Relaxed structures from a DFT study of interstitial Zn near the interface of amorphous HfO2 on amorphous In3GaZn2O8

They can include metastable forms and reference structures, such as a clean host or a free molecule. Learned potentials proposed many of the starting structures, and made any amorphous part.

A periodic cell (Ga10Hf40In30O160Zn21, charge +2), relaxed in r2SCAN:
261
Lattice="11 0 0 0 11 0 0 0 26.6804" pbc="T T T"
Zn 2.1 6.43 0.152
In 1.679 9.368 0.176
O 4.111 5.672 0.331
O 5.109 10.892 0.496
O 3.319 8.154 0.629
Ga 0.716 4.005 0.719
O 10.305 5.252 0.792
In 9.586 1.777 0.959
O 0.578 7.542 0.967
Zn 5.066 1.75 1.147
O 6.95 5.278 1.472
Zn 6.934 7.37 1.481
O 7.432 9.573 1.485
O 8.908 7.31 1.614
O 1.821 5.19 1.744
In 9.573 9.389 1.79
O 0.577 2.583 1.93
In 4.801 9.327 1.871
O 0.673 10.108 1.88
In 1.853 0.919 2.056
Zn 7.197 0.313 2.327
In 8.866 5.199 2.355
In 3.724 6.175 2.363
O 9.227 0.371 2.507
O 3.61 2.003 2.507
O 6.456 2.161 2.538
Zn 5.997 3.996 2.501
Ga 0.718 6.472 2.518
O 9.149 3.144 2.772
O 5.345 7.457 2.778
O 3.101 10.273 2.873
O 2.156 7.248 3.366
O 5.779 10.506 3.49
O 4.677 4.772 3.655
O 10.496 5.858 3.68
In 1.528 9.172 3.71
Zn 4.244 0.559 3.857
O 10.277 9.023 3.869
Zn 7.792 2.38 3.996
Zn 3.433 3.208 4.027
In 0.051 3.359 3.983
O 0.742 1.207 4.236
O 7.909 5.59 4.255
In 9.951 0.076 4.529
In 5.826 6.547 4.732
In 9.246 7.336 4.707
O 1.896 4.018 4.769
O 7.302 8.075 4.845
O 7.999 0.632 4.951
In 6.654 9.908 5.335
O 3.521 1.484 5.378
O 9.846 3.616 5.632
O 7.087 3.073 5.684
O 3.881 6.955 5.671
O 1.841 9.329 5.746
Ga 8.137 4.608 5.87
In 1.522 1.112 6.242
O 4.696 9.816 6.209
In 2.62 5.334 6.253
O 6.369 5.495 6.413
O 10.643 0.034 6.517
Ga 3.369 8.522 6.511
O 9.904 7.952 6.56
Ga 4.274 0.509 6.857
Zn 5.545 3.628 6.917
In 7.636 1.406 6.991
Zn 0.332 9.164 7.006
O 7.422 10.338 7.22
O 5.573 1.62 7.416
O 8.88 5.32 7.422
O 3.84 4.264 7.494
O 1.013 5.572 7.474
In 10.609 3.985 7.681
O 2.748 0.311 7.813
O 0.868 2.257 7.909
Ga 9.157 7.058 7.952
O 9.091 2.335 8.079
Zn 6.372 6.077 8.219
O 2.849 8.128 8.232
In 10.317 0.587 8.58
O 6.343 4.094 8.824
O 7.551 7.562 8.753
O 0.518 9.787 8.856
Zn 1.476 6.753 8.99
In 7.032 9.679 9.123
O 10.425 7.04 9.29
Zn 5.417 1.318 9.445
Zn 2.11 1.991 9.379
In 2.662 9.82 9.512
In 4.312 4.48 9.576
O 4.957 10.388 9.586
O 7.294 1.186 9.678
O 9.069 10.039 9.726
In 8.031 3.365 9.757
O 10.056 4.255 9.797
O 5.277 6.447 9.843
O 3.983 2.457 9.872
O 2.65 5.671 10.234
Ga 10.524 8.814 10.264
O 10.439 1.222 10.524
O 2.312 0.48 10.709
O 1.348 8.041 10.7
Ga 9.807 5.925 10.784
In 7.017 7.075 11.037
In 3.762 7.215 11.125
O 1.654 2.983 11.189
O 8.015 5.27 11.165
O 6.64 9.107 11.173
In 8.537 0.575 11.254
O 9.172 7.679 11.336
In 10.604 3.052 11.603
O 3.538 9.18 11.604
Ga 5.145 10.143 11.573
O 8.488 2.699 11.763
Zn 0.78 0.404 11.852
In 3.564 1.939 11.929
O 4.061 4.098 12.072
In 2.031 4.812 12.112
O 10.817 9.712 12.076
O 5.437 0.91 12.215
O 10.872 5.256 12.181
O 5.397 6.786 12.552
In 1.352 8.37 12.789
Zn 8.05 4.224 12.899
O 8.072 10.711 13.042
In 9.141 8.814 13.11
O 10.814 1.528 13.152
O 2.597 6.618 13.189
Ga 4.987 5.119 13.255
O 2.596 1.003 13.554
O 5.206 9.877 13.679
O 6.396 4.105 13.789
O 10.718 7.523 13.877
O 1.23 3.952 13.96
Zn 5.873 8.071 13.999
O 7.723 7.706 14.055
Hf 6.36 0.444 14.213
Zn 3.377 10.385 14.338
O 9.192 4.616 14.41
Hf 10.97 5.609 14.38
Zn 9.769 0.745 14.671
Hf 1.178 2.052 14.686
O 2.234 8.787 14.693
O 4.31 5.31 14.991
O 5.186 1.946 15.083
Hf 3.142 7.002 15.344
O 8.072 0.46 15.391
O 0.476 10.971 15.376
Zn 8.273 6.724 15.558
O 10.427 2.452 15.664
O 4.891 7.999 15.68
Hf 5.808 3.912 15.758
O 1.483 5.943 15.842
O 2.456 2.395 16.228
O 5.857 10.789 16.187
O 9.987 5.973 16.262
O 3.113 10.735 16.296
O 7.471 2.821 16.375
Hf 9.239 3.882 16.425
O 6.934 5.468 16.378
Hf 1.351 9.761 16.65
Hf 4.333 1.228 16.839
O 7.629 7.963 17.042
Hf 5.808 8.962 17.209
Hf 7.775 0.935 17.312
O 4.655 3.43 17.345
O 2.518 7.848 17.317
O 10.798 8.31 17.36
O 0.122 4.131 17.598
Hf 0.62 6.434 17.648
O 9.475 10.703 17.644
Hf 2.004 3.331 17.909
O 9.227 2.094 18.25
O 8.604 4.663 18.221
O 5.933 1.296 18.316
Hf 7.049 6.039 18.341
Hf 9.034 8.83 18.313
O 5.289 7.405 18.426
O 7.224 10.049 18.53
O 1.284 10.681 18.473
O 4.491 9.915 18.557
O 3.352 1.902 18.676
O 2.17 5.202 18.72
O 0.881 2.15 19.125
Hf 10.47 0.581 19.218
Hf 3.546 8.159 19.292
Hf 5.226 3.016 19.419
Hf 10.028 3.689 19.425
O 5.968 4.839 19.373
O 10.651 5.883 19.509
O 8.32 7.213 19.491
O 1.433 7.729 19.733
O 10 9.507 19.978
Hf 2.498 0.674 20.071
Hf 5.92 10.732 20.053
O 6.797 2.431 20.518
Hf 1.502 5.788 20.615
O 3.595 6.629 20.637
O 4.508 1.053 20.733
O 9.808 1.956 20.71
O 8.697 4.507 20.746
O 2.722 9.7 20.711
O 0.632 0.196 21
O 0.476 4.004 21.04
O 5.139 9.1 20.991
O 4.234 3.7 21.103
Hf 9.252 6.356 21.113
Hf 0.679 9.105 21.155
O 7.369 10.701 21.401
O 2.287 1.926 21.717
O 0.053 6.99 21.884
Hf 7.48 3.465 21.995
Hf 0.309 2.159 22.064
Hf 4.369 5.497 22.145
O 7.987 7.597 22.119
O 6.375 5.181 22.385
O 2.242 5.686 22.527
Hf 4.135 2.165 22.613
Hf 3.897 9.147 22.572
Hf 8.146 9.519 22.686
O 1.93 8.602 22.806
O 10.168 9.392 22.782
O 4.114 0.06 23.121
O 8.819 5.345 23.114
O 6.169 2.37 23.28
O 8.876 2.591 23.297
O 4.785 7.324 23.303
O 4.009 4.079 23.582
O 0.6 0.666 23.734
Hf 1.223 6.919 23.712
O 0.423 3.244 23.814
Hf 7.204 6.552 23.776
O 7.181 8.62 24.305
O 8.577 10.891 24.274
Hf 9.718 4.171 24.541
O 3.273 1.925 24.612
Hf 7.509 1.698 24.688
Hf 10.477 10.24 24.664
O 3.799 9.206 24.842
O 6.122 0.182 24.903
O 10.888 5.915 24.903
O 2.696 6.41 25.033
O 5.707 5.713 25.059
Hf 4.145 0.135 25.244
O 0.562 8.522 25.209
Hf 1.179 1.869 25.27
O 8.06 3.472 25.542
O 8.305 6.255 25.51
Hf 4.509 7.367 25.526
Hf 3.931 4.12 25.559
Hf 7.234 9.872 26.093
O 10.893 0.475 26.228
O 10.58 2.991 26.175
O 2.112 3.572 26.237
O 9.257 9.107 26.228
Zn 6.826 4.696 26.327
O 5.333 3.03 26.403
Hf 9.927 7.066 26.355
O 2.432 0.373 26.538
O 7.918 0.894 26.649
O 5.955 8.247 26.66

A periodic cell (Ga10Hf40In30O160Zn21), relaxed in r2SCAN:
261
Lattice="11 0 0 0 11 0 0 0 26.6804" pbc="T T T"
In 1.815 9.145 0.137
O 4.088 5.578 0.216
O 5.144 10.849 0.45
O 3.57 8.164 0.694
Ga 0.665 3.917 0.768
O 10.302 5.215 0.782
O 0.835 7.251 0.79
In 9.551 1.776 0.937
Zn 5.167 1.721 1.109
O 6.98 5.36 1.482
Zn 7.014 7.479 1.515
O 7.404 9.59 1.507
O 9.02 7.346 1.559
In 9.606 9.416 1.805
O 0.73 9.911 1.778
O 0.542 2.435 1.858
O 1.883 4.945 1.905
In 1.834 0.791 1.964
In 4.848 9.461 1.995
In 3.812 6.432 2.156
O 3.569 2.052 2.317
In 8.902 5.227 2.378
Zn 7.254 0.302 2.473
O 9.258 0.373 2.502
O 6.468 2.204 2.506
Zn 6.027 4.052 2.53
Ga 0.831 6.395 2.494
O 9.154 3.153 2.755
O 5.45 7.581 2.792
O 3.102 10.336 2.942
Zn 3.074 3.661 3.281
O 2.227 7.272 3.29
O 4.619 4.934 3.46
O 5.752 10.639 3.589
O 10.537 5.903 3.654
Zn 4.221 0.824 3.813
In 1.574 9.159 3.815
O 10.32 9.038 3.892
Zn 7.8 2.396 3.995
In 10.998 3.286 4.007
O 0.73 1.195 4.236
O 7.909 5.593 4.246
In 9.979 0.052 4.585
O 1.882 3.895 4.748
In 5.806 6.556 4.721
In 9.279 7.356 4.725
O 8.018 0.632 4.939
O 7.311 8.067 4.894
In 6.65 9.898 5.394
O 3.527 1.352 5.467
O 7.068 3.058 5.676
O 9.808 3.648 5.662
O 3.895 6.86 5.755
Ga 8.103 4.62 5.871
O 1.903 9.115 5.875
In 1.562 1.263 6.239
In 2.624 5.206 6.212
O 6.337 5.443 6.382
O 4.766 9.681 6.412
O 10.735 0.053 6.567
O 9.902 7.987 6.592
Ga 3.434 8.389 6.663
Ga 4.272 0.412 6.884
Zn 5.5 3.552 6.87
In 7.648 1.413 6.973
Zn 0.352 9.176 7.034
O 7.515 10.343 7.246
O 5.585 1.548 7.434
O 1.016 5.555 7.441
O 3.813 4.16 7.509
O 8.821 5.344 7.453
In 10.57 4.003 7.695
O 2.736 0.353 7.866
O 0.866 2.311 7.949
Ga 9.133 7.091 7.958
O 9.085 2.323 8.111
Zn 6.461 6.015 8.181
O 2.996 8.072 8.477
In 10.337 0.581 8.595
O 6.359 4.032 8.804
O 7.536 7.577 8.776
O 0.555 9.751 8.92
Zn 1.404 6.678 8.984
In 7.053 9.706 9.142
O 10.402 7.025 9.295
Zn 5.425 1.315 9.44
Zn 2.111 2.054 9.407
In 2.663 9.953 9.488
In 4.346 4.437 9.551
O 4.934 10.389 9.626
O 7.291 1.144 9.736
In 8.031 3.335 9.779
O 10.045 4.257 9.822
O 5.333 6.38 9.775
O 9.098 10.028 9.766
O 3.998 2.44 9.921
O 2.673 5.627 10.189
Ga 10.539 8.783 10.297
O 10.451 1.235 10.539
In 3.735 7.367 10.65
O 2.306 0.528 10.769
Ga 9.792 5.925 10.8
O 1.299 7.883 10.771
In 6.987 7.072 11.05
O 1.653 3.018 11.207
O 7.995 5.272 11.179
O 6.608 9.1 11.178
In 8.568 0.568 11.281
O 9.16 7.674 11.351
In 10.613 3.067 11.631
O 3.484 9.158 11.607
Ga 5.109 10.134 11.593
O 8.497 2.698 11.797
Zn 0.763 0.393 11.871
In 3.559 1.958 11.97
O 4.04 4.09 12.11
In 2.044 4.866 12.085
O 10.836 9.693 12.092
O 5.426 0.903 12.249
O 10.87 5.268 12.195
O 5.246 6.832 12.47
In 1.378 8.351 12.807
Zn 8.091 4.253 12.915
In 9.13 8.798 13.12
O 8.066 10.688 13.057
O 10.799 1.515 13.169
Ga 4.983 5.169 13.214
O 2.268 6.495 13.456
O 2.601 1.006 13.594
O 5.181 9.865 13.675
O 6.41 4.179 13.763
O 10.687 7.575 13.944
O 1.218 3.919 13.954
O 7.667 7.667 14.002
Zn 5.808 8.037 13.951
Hf 6.35 0.431 14.197
O 9.253 4.655 14.408
Hf 0.071 5.659 14.385
Zn 3.373 10.381 14.361
Zn 9.761 0.736 14.687
Hf 1.168 2.059 14.686
O 2.241 8.79 14.73
O 4.329 5.331 14.976
O 5.208 1.97 15.061
O 8.057 0.463 15.395
Hf 3.116 6.966 15.379
O 0.457 10.958 15.381
Zn 8.301 6.732 15.511
O 10.417 2.437 15.692
Hf 5.826 3.935 15.72
O 4.875 7.996 15.67
O 1.519 5.855 15.962
O 2.457 2.421 16.224
O 5.822 10.794 16.166
O 10.016 6.006 16.267
O 3.098 10.767 16.315
O 7.493 2.845 16.353
Hf 9.261 3.916 16.398
O 6.958 5.484 16.352
Hf 1.347 9.764 16.641
Hf 4.33 1.267 16.812
O 7.631 7.982 17.008
Hf 5.799 8.968 17.18
Hf 7.773 0.962 17.305
O 4.677 3.45 17.316
O 2.512 7.856 17.338
O 10.795 8.331 17.364
O 0.1 4.131 17.615
O 9.474 10.721 17.634
Hf 0.604 6.455 17.686
Hf 1.98 3.35 17.902
O 8.602 4.671 18.204
O 5.924 1.313 18.29
O 9.202 2.091 18.284
Hf 7.058 6.052 18.311
Hf 9.02 8.85 18.295
O 5.291 7.416 18.411
O 7.217 10.065 18.503
O 1.277 10.686 18.471
O 4.492 9.913 18.553
O 3.349 1.932 18.661
O 2.171 5.195 18.749
O 0.87 2.15 19.115
Hf 10.459 0.585 19.22
O 5.967 4.86 19.344
Hf 3.537 8.169 19.272
Hf 5.224 3.041 19.393
Hf 10.01 3.691 19.427
O 10.643 5.882 19.513
O 8.325 7.222 19.458
O 1.424 7.727 19.722
Hf 2.496 0.674 20.038
O 9.989 9.521 19.97
Hf 5.926 10.749 20.038
O 6.79 2.445 20.488
Hf 1.497 5.792 20.626
O 3.603 6.658 20.637
O 4.504 1.063 20.714
O 9.803 1.959 20.727
O 8.679 4.516 20.731
O 2.731 9.703 20.684
O 0.64 0.202 20.989
O 0.468 4.014 21.034
O 5.166 9.14 21.014
O 4.239 3.722 21.08
Hf 9.247 6.368 21.103
Hf 0.682 9.12 21.147
O 7.405 10.743 21.342
O 2.284 1.944 21.674
O 0.048 7.019 21.858
Hf 7.462 3.472 21.982
Hf 0.319 2.16 22.054
Hf 4.378 5.523 22.131
O 7.999 7.641 22.068
O 6.385 5.208 22.345
O 2.244 5.716 22.525
Hf 4.122 2.167 22.573
Hf 3.917 9.152 22.584
Hf 8.188 9.576 22.649
O 1.943 8.636 22.79
O 10.201 9.426 22.773
O 4.069 0.076 23.111
O 8.832 5.393 23.081
O 6.126 2.385 23.239
O 8.809 2.637 23.323
O 4.864 7.325 23.291
O 3.995 4.091 23.545
O 0.602 0.693 23.724
Hf 7.214 6.607 23.731
Hf 1.202 6.965 23.698
O 0.405 3.253 23.782
O 7.247 8.659 24.235
O 8.586 10.953 24.242
Hf 9.706 4.192 24.531
O 3.259 1.961 24.606
Hf 7.42 1.754 24.743
Hf 10.454 10.274 24.697
O 6.128 0.143 24.84
O 3.863 9.201 24.836
O 10.936 5.889 24.895
O 5.744 5.645 25.023
O 2.691 6.64 24.987
Hf 4.153 0.145 25.24
Hf 1.161 1.888 25.247
O 0.509 8.514 25.192
Hf 4.078 3.968 25.495
O 8.376 6.285 25.453
Hf 4.558 7.34 25.538
O 8.066 3.522 25.575
O 5.441 2.73 26.147
O 10.58 3.007 26.13
Hf 7.232 9.873 26.073
O 10.87 0.527 26.209
O 2.108 3.725 26.165
O 9.257 9.13 26.213
Zn 7.028 4.932 26.323
Hf 10.001 7.093 26.349
O 2.415 0.278 26.463
O 6.133 8.139 26.523
O 7.896 0.896 26.625
Zn 2.051 5.873 26.605

A periodic cell (Ga10Hf40In30O160Zn21, charge +1, net moment 1 μB), relaxed in r2SCAN:
261
Lattice="11 0 0 0 11 0 0 0 26.6804" pbc="T T T"
In 1.762 9.154 0.096
O 4.061 5.596 0.216
O 5.089 10.897 0.475
O 3.525 8.195 0.677
Ga 0.661 3.92 0.783
O 0.821 7.272 0.761
In 9.521 1.786 0.908
O 10.334 5.248 0.859
Zn 5.141 1.759 1.121
O 6.973 5.383 1.493
Zn 6.995 7.496 1.545
O 7.384 9.611 1.506
O 9.005 7.37 1.552
In 9.56 9.45 1.773
O 0.684 9.931 1.752
In 1.822 0.798 1.931
O 0.529 2.433 1.867
O 1.877 4.955 1.912
In 4.815 9.467 1.969
In 3.752 6.46 2.143
O 3.544 2.063 2.327
Zn 7.21 0.339 2.425
In 8.884 5.235 2.397
O 9.222 0.404 2.493
O 6.461 2.249 2.498
Zn 5.997 4.088 2.526
Ga 0.768 6.383 2.451
O 9.147 3.163 2.763
O 5.399 7.595 2.795
O 3.059 10.346 2.92
Zn 3.047 3.688 3.257
O 2.153 7.289 3.256
O 4.588 4.96 3.446
O 5.713 10.67 3.556
O 10.498 5.957 3.663
In 1.503 9.174 3.74
Zn 4.16 0.812 3.829
O 10.265 9.07 3.872
Zn 7.775 2.425 4.002
In 10.99 3.251 4.008
O 0.697 1.166 4.242
O 7.88 5.603 4.258
In 9.918 0.069 4.568
O 1.852 3.93 4.711
In 5.773 6.573 4.713
In 9.243 7.379 4.712
O 7.284 8.099 4.833
O 7.968 0.656 4.934
In 6.606 9.92 5.354
O 3.475 1.326 5.489
O 9.788 3.632 5.641
O 7.046 3.081 5.693
O 3.829 6.884 5.669
O 1.842 9.24 5.787
Ga 8.087 4.633 5.883
In 2.599 5.215 6.194
In 1.526 1.111 6.25
O 6.324 5.498 6.393
O 4.726 9.685 6.353
O 10.652 0.016 6.548
O 9.886 7.948 6.585
Ga 3.355 8.426 6.559
Ga 4.247 0.399 6.907
Zn 5.49 3.575 6.888
In 7.614 1.412 6.986
Zn 0.328 9.149 7.023
O 7.459 10.336 7.219
O 5.551 1.558 7.421
O 1.009 5.521 7.447
O 3.81 4.214 7.502
O 8.831 5.303 7.461
In 10.582 3.964 7.676
O 2.726 0.283 7.907
O 0.854 2.243 7.928
Ga 9.145 7.042 7.966
O 9.076 2.322 8.089
Zn 6.365 6.053 8.204
O 2.861 8.07 8.305
In 10.305 0.57 8.582
O 6.326 4.071 8.809
O 7.538 7.545 8.772
O 0.507 9.758 8.888
Zn 1.469 6.702 8.958
In 7.026 9.664 9.112
O 10.433 7.016 9.294
Zn 5.406 1.299 9.432
Zn 2.131 1.938 9.366
In 2.641 9.8 9.535
In 4.303 4.454 9.559
O 4.961 10.366 9.613
O 7.279 1.193 9.696
O 9.056 10.022 9.742
In 8.015 3.356 9.755
O 10.051 4.24 9.807
O 5.273 6.42 9.841
O 3.983 2.437 9.899
O 2.642 5.641 10.235
Ga 10.522 8.791 10.273
O 10.429 1.202 10.531
O 1.356 8.012 10.73
O 2.32 0.457 10.76
Ga 9.809 5.909 10.785
In 7.007 7.064 11.029
In 3.744 7.22 11.063
In 8.52 0.563 11.247
O 1.657 2.961 11.21
O 8.011 5.261 11.168
O 6.651 9.095 11.187
O 9.177 7.66 11.338
In 10.607 3.037 11.587
O 3.542 9.161 11.642
Ga 5.15 10.125 11.581
Zn 0.759 0.389 11.844
O 8.495 2.689 11.773
In 3.567 1.919 11.945
O 4.059 4.078 12.095
In 2.038 4.799 12.111
O 10.812 9.699 12.088
O 5.446 0.89 12.241
O 10.88 5.25 12.188
O 5.369 6.793 12.548
In 1.366 8.376 12.802
Zn 8.072 4.222 12.895
O 8.071 10.704 13.044
In 9.132 8.803 13.1
O 10.839 1.523 13.163
Ga 4.995 5.12 13.243
O 2.563 6.598 13.238
O 2.645 1.013 13.616
O 5.219 9.861 13.701
O 6.415 4.125 13.787
O 10.719 7.534 13.89
O 1.248 3.953 13.976
Zn 5.862 8.048 14.023
O 7.716 7.695 14.051
Hf 6.377 0.422 14.208
O 9.218 4.62 14.404
Hf 10.997 5.619 14.367
Zn 3.403 10.376 14.375
Zn 9.793 0.744 14.667
Hf 1.197 2.058 14.687
O 2.241 8.797 14.716
O 4.339 5.31 14.994
O 5.217 1.954 15.08
Hf 3.162 6.989 15.327
O 8.104 0.424 15.39
O 0.514 10.992 15.392
Zn 8.291 6.737 15.555
O 10.435 2.444 15.679
Hf 5.837 3.915 15.745
O 4.892 8.012 15.718
O 1.504 5.939 15.848
O 2.476 2.391 16.243
O 5.867 10.786 16.198
O 10.002 5.978 16.256
O 7.503 2.814 16.352
Hf 9.256 3.891 16.407
O 6.976 5.457 16.373
O 3.163 10.705 16.363
Hf 1.357 9.761 16.652
Hf 4.357 1.248 16.818
O 7.641 7.968 17.044
Hf 7.823 0.93 17.296
O 4.677 3.451 17.35
O 2.523 7.838 17.311
O 10.823 8.3 17.327
Hf 5.841 8.982 17.265
O 0.141 4.138 17.592
Hf 0.612 6.413 17.635
O 9.549 10.705 17.636
Hf 2.008 3.317 17.923
O 8.635 4.657 18.212
O 5.959 1.318 18.285
O 9.22 2.072 18.297
Hf 7.071 6.028 18.336
Hf 9.072 8.836 18.299
O 5.299 7.342 18.398
O 7.279 10.085 18.506
O 1.367 10.634 18.503
O 3.377 1.89 18.68
O 2.196 5.209 18.717
O 4.62 9.83 18.755
O 0.869 2.121 19.081
Hf 3.502 8.105 19.178
Hf 10.489 0.553 19.263
Hf 5.214 3.011 19.399
Hf 10.05 3.684 19.423
O 6.072 4.777 19.413
O 10.662 5.885 19.504
O 8.332 7.209 19.463
O 1.453 7.736 19.745
O 10.111 9.448 19.917
Hf 2.596 0.583 20.059
Hf 6.212 10.997 20.143
O 6.782 2.259 20.497
Hf 1.515 5.794 20.608
O 3.684 6.686 20.613
O 9.868 1.969 20.736
O 2.948 9.622 20.747
O 4.543 1.073 20.762
O 8.711 4.484 20.751
O 0.725 0.154 20.996
O 0.524 4.016 21.005
O 4.264 3.732 21.084
Hf 9.256 6.367 21.115
O 7.948 10.883 21.059
Hf 0.703 9.09 21.191
O 2.31 1.949 21.622
O 5.785 9.618 21.666
Hf 7.444 3.434 21.939
O 0.064 7.016 21.857
Hf 0.371 2.159 22.039
Hf 4.397 5.547 22.133
O 7.974 7.637 22.055
O 6.406 5.175 22.365
O 2.271 5.739 22.501
Hf 7.961 9.612 22.547
Hf 4.093 2.197 22.595
Hf 4.016 9.223 22.638
O 10.068 9.413 22.727
O 1.959 8.654 22.83
O 8.882 5.446 23.077
O 3.928 0.147 23.17
O 6.101 2.358 23.213
O 8.733 2.688 23.335
O 4.873 7.324 23.274
O 3.998 4.118 23.555
O 0.566 0.693 23.695
Hf 7.228 6.608 23.729
Hf 1.211 6.979 23.689
O 0.359 3.252 23.77
O 8.477 10.957 24.183
O 7.192 8.618 24.279
Hf 9.672 4.225 24.537
Hf 10.357 10.268 24.597
O 3.217 2.018 24.652
O 6.071 0.157 24.849
Hf 7.373 1.771 24.753
O 3.897 9.227 24.822
O 10.966 5.885 24.932
O 5.75 5.675 25.037
O 2.698 6.676 24.98
Hf 1.097 1.893 25.233
O 0.454 8.53 25.164
Hf 4.105 0.19 25.264
Hf 4.043 3.982 25.503
O 8.397 6.234 25.458
Hf 4.563 7.354 25.531
O 8.062 3.513 25.618
O 10.787 0.54 26.148
O 5.426 2.753 26.148
O 10.562 3.042 26.148
Hf 7.193 9.866 26.053
O 2.072 3.754 26.167
O 9.215 9.139 26.19
Zn 7.006 4.929 26.335
Hf 9.988 7.117 26.34
O 2.351 0.282 26.462
O 7.858 0.891 26.624
Zn 2.004 5.878 26.56
O 6.079 8.172 26.593
